First-principles data

| Formula | System | Method | Remark | Average phonon-defect scattering rate at 1.5 THz due to force-constant changes only [ns⁻¹] | Average phonon-defect scattering rate at 2 THz due to force-constant changes only [ns⁻¹] | Average phonon-defect scattering rate at 3 THz due to force-constant changes only [ns⁻¹] | Average phonon-defect scattering rate at 4 THz due to force-constant changes only [ns⁻¹] | Average phonon-defect scattering rate at 6 THz due to force-constant changes only [ns⁻¹] | Average phonon-defect scattering rate at 8 THz due to force-constant changes only [ns⁻¹] |
|---|---|---|---|---|---|---|---|---|---|
| cubic BP | arsenic interstitial defect, 1×10²⁰ cm⁻³ of defects in the -1 charge state, neglecting phonon-carrier scattering | HSE06 (partly with r²SCAN force constants) + T-matrix and Boltzmann transport | the same calculation in r2SCAN missed its lab check on dopants that give free carriers; from a small supercell, whose images affect the defect strongly | 0.099 | 0.32 | 1.9 | 8.3 | 110 | 130 |